DFT results

Formula  Symmetry  Case  Functional  Remark  Density of states within about 0.4 eV of the Fermi energy [states/eV per atom]
HfZrCN  I-4m2, no. 119  neutral Hf vacancy (VHf) (next to 4 C and 2 N), periodic cell with 32 atoms  HSEsol  -  0.181
Sc6RuTe2  P31m  Hf substituting for Sc (11-fold site), 1 in 18  HSE06  doubtful: the cells may differ in a second way, such as a distortion that only some of them made, so their differences needn't come from the stated change  0.622